* arsenic telluride (C2/m): PBE+D3(BJ) computed maximum gap around the Fermi energy 0.362 eV [experiment: band gap 1.0 eV (298 K)]
* Ni$_{3}$Cu$_{3}$Sn$_{2}$ (Pm): PET-OMat-S (machine-learned potential) isotropic shear modulus μ (Hill approximation) 42.91 GPa, Hill-averaged Young's modulus 116.4 GPa, ν$_{H}$ 0.357